LAK on r²SCAN geometries gives a Ga atom (bonded to 5 O; 3.57 Å from the defect) at interstitial H (charge +1; as a hydroxyl; nearest metals In at 2.5 Å, Zn at 2.6 Å, In at 2.6 Å, Zn at 2.7 Å and Ga at 2.9 Å) in underdense amorphous InGaZnO4 of density 5.53 g/cm³ (remark: such values missed their lab check; a learned potential made the glass; includes a lasting rearrangement of the glass) a ⁷¹Ga QCC (C_Q) of 8.6 MHz.